DFT results

PbBi6Te10 (R-3m) by r2SCAN+rVV10 -> calculated lowest direct bandgap 0.68 eV
NaV2F6 (P4/nbm) by r2SCAN+U -> formation energy per atom -3.1 eV per atom
corundum-type Mg₄Nb₂O₉ by DFT (r2SCAN) -> calculated lowest direct bandgap 4.16 eV
Re₂Ni₂Ir (Cmcm) by DFT (r2SCAN) -> volume per atom 13 Å³ per atom
NbSiCl8 (P-1) by r2SCAN+rVV10 -> volume per atom 28 Å³ per atom
Cs2HgPdF6 (P4/mmm) by DFT (r2SCAN) -> volume per atom 18 Å³ per atom
TlP₆Cl (Cc) by DFT (r2SCAN) -> mass density 3.70 g/cm3, E_compound − E_competing phases 34 meV/atom, cohesive energy of the solid 3.22 eV per atom
Ba4P2Te (I-42d) by r2SCAN+rVV10 -> mass density 4.96 g/cm3, cohesive energy of the solid 4.18 eV per atom